Crystal  Case  Method  Minimum Wiberg bond index between V and the ligand's O atoms  Greatest V–O bond order (Wiberg) to the ligand  Wiberg bond index (WBI) of the V–oxo bond  Smallest V–O(water) Wiberg bond index (WBI)  Highest WBI among the V–H2O bonds
aqueous [VO(H3SiO4)2(H2O)3]⁺  distorted octahedral, singlet, ligand bound by 2 O, protonated at O ×6; ligand, in any protonation state: silicate  ωB97M-V/SMD//B3LYP-D4 with no outer waters  0.91  0.93  2.13  0.16  0.33